PET-OMat-S (machine-learned potential) predicts that a neutral Ga interstitial in GaAlAs2 (space group R3m) (32-atom cell, from the pure elements) has a ΔE_f of 2.69 eV.
rev-vdW-DF2 gives the (010) face of Pt2SiGe (space group Pmc21, no. 26) (18.3 Å film) a WF of 4.66 eV.